Task: estimate the r2SCAN+rVV10 result for tetragonal ZnKAsO4 (I-4, #82).
Answer: compression modulus 50 GPa

Task: estimate the r2SCAN+rVV10 result for orthorhombic Cu2GeSeS2 (Imm2, #44).
Answer: compression modulus 80 GPa

Q: What does DFT-r2SCAN give for tetragonal BeMgSi2P4 (I-4, #82)?
A: The compression modulus is 88 GPa.

Task: estimate the DFT-r2SCAN result for orthorhombic AgTi4N2 (Cmcm, #63).
Answer: compression modulus 192 GPa

Task: estimate the r2SCAN+U result for Ca2MoO4 (Pbca).
Answer: compression modulus 142 GPa

Task: estimate the DFT-r2SCAN result for tetragonal TaHfSi (I4/mmm, #139).
Answer: compression modulus 173 GPa

Task: estimate the r2SCAN+rVV10 result for orthorhombic In8Ag3Sr3 (Immm, #71).
Answer: compression modulus 53 GPa

Q: What does r2SCAN+rVV10 give for monoclinic SrGeSe2 (P21/c, #14)?
A: The compression modulus is 30 GPa.

Task: estimate the DFT-r2SCAN result for tetragonal Bi2SmO4Cl (P4/mmm, #123).
Answer: compression modulus 75 GPa

Q: What does DFT-r2SCAN give for orthorhombic SnPd3La4 (Pmm2, #25)?
A: The compression modulus is 65 GPa.

Q: What does r2SCAN+U give for rhombohedral NiGeB2O6 (R-3, #148)?
A: The compression modulus is 193 GPa.

Task: estimate the DFT-r2SCAN result for orthorhombic AuRh3La4 (Pmm2, #25).
Answer: compression modulus 79 GPa

Q: What does DFT-r2SCAN give for tetragonal InAu2Ho2 (P4/mbm, #127)?
A: The compression modulus is 93 GPa.

Q: What does r2SCAN+rVV10 give for orthorhombic MgSeO3 (Pnma, #62)?
A: The compression modulus is 99 GPa.

Task: estimate the r2SCAN+rVV10 result for rhombohedral PbSb2Te4 (R-3m, #166).
Answer: compression modulus 33 GPa

Task: estimate the r2SCAN+rVV10 result for rhombohedral HgSiF6 (R-3, #148).
Answer: compression modulus 43 GPa